DFT (LDA) run on HfZr2TiS8 (Cm, #8), neutral point defect V_S (site 6 of 8), 24-atom cell (remark: doubtful: the moment doesn't fit the electron count, so bands are partly filled on this k-mesh) finished: cell spin magnetic moment = 1.436 μB, maximum atom-resolved spin moment = 0.384 μB
DFT (PBEsol) run on ZrGe2Si3N8 (Imm2, #44), neutral point defect V_Ge, 28-atom cell (remark: doubtful: the moment doesn't fit the electron count, so bands are partly filled on this k-mesh) finished: cell spin magnetic moment = 0.878 μB, maximum atom-resolved spin moment = 0.218 μB
DFT (PBEsol) run on K2NiBr5 (P4/mmm), Se substituting for Br (5-fold site), 1 in 20 (remark: doubtful) finished: cell spin magnetic moment = 0.649 μB
DFT (PBEsol) run on KNbO3 (P4mm, #99), point defect Ru_Nb, 1 in 8 finished: cell spin magnetic moment = 3 μB
r2SCAN+D3(BJ)-ATM run on MgGeNb2O8 (Cm), Sn substituting for Nb (site 2 of 2), 1 in 8 finished: cell spin magnetic moment = 1 μB, maximum atom-resolved spin moment = 0.803 μB
OFR2 run on CaPuO4 (R-3m), neutral O vacancy (10-fold site), 24-atom cell finished: cell spin magnetic moment = 10 μB, maximum atom-resolved spin moment = 3.077 μB
r2SCAN+rVV10 run on Sr3CuPtO6 (C2/c), Cr substituting for Pt, 1 in 4 (remark: not the ground state) finished: cell spin magnetic moment = 6 μB, maximum atom-resolved spin moment = 1.763 μB
DFT (LDA) run on Ga2PbBr6 (R3), neutral Br vacancy (site 2 of 2), 36-atom cell finished: cell spin magnetic moment = 1 μB, maximum atom-resolved spin moment = 0.404 μB
r2SCAN+rVV10 run on RbBS3 (P2_1/c, #14), point defect Ba_Rb, 1 in 8 finished: cell spin magnetic moment = 1 μB, maximum atom-resolved spin moment = 0.268 μB
r2SCAN+D3(BJ) run on wurtsalt ZnZrN2 (P3m1, #156), point defect Ge_N (6-fold site), 1 in 18 finished: cell spin magnetic moment = 1 μB, maximum atom-resolved spin moment = 0.256 μB
MS1 run on Si2N2O (Cmc2_1, #36), point defect Nb_Si, 1 in 16 finished: cell spin magnetic moment = 1 μB
DFT (LDA) run on Sc3In2GaN6 (Pm, #6), point defect Cd_Sc (site 3 of 3), 1 in 12 (remark: doubtful) finished: cell spin magnetic moment = 0.004 μB, maximum atom-resolved spin moment = 0.001 μB
DFT (PBEsol) run on ZrGeO4 (I41/a), Re substituting for Ge, 1 in 8 finished: cell spin magnetic moment = 1 μB
DFT (LDA) run on ZnTe, point defect Ge_Te, 1 in 16 (remark: doubtful) finished: cell spin magnetic moment = 0.000 μB, maximum atom-resolved spin moment = 0.000 μB
DFT (LDA) run on CaTi2O4-type MgAl2O4, point defect Na_Al, 8.33% Na finished: cell spin magnetic moment = 1.999 μB, maximum atom-resolved spin moment = 0.447 μB
PBEsol+SOC run on CdZnGeO4 (Cm, #8), point defect N_O (site 4 of 8), 12.5% N finished: cell spin magnetic moment = 0.999 μB, maximum atom-resolved spin moment = 0.417 μB, max. abs. orbital moment on a single atom = 0.005 μB